Task: estimate the DFT-r2SCAN result for tetragonal Fe2GeLaSi (space group I4mm, no. 107).
Answer: NN Fe–Si separation 2.42 angstrom, NN Fe–Ge separation 2.50 angstrom and NN La–Ge separation 3.15 angstrom

Q: What does DFT-r2SCAN give for rhombohedral InY2Zn16 (space group R3m, no. 160)?
A: The elastic constant C11 is 173 GPa, the elastic constant C12 is 54.0 GPa, the elastic constant C13 is 48.4 GPa, the elastic constant C33 is 187 GPa, the elastic constant C44 is 60.9 GPa and the elastic constant C14 is -1.5 GPa.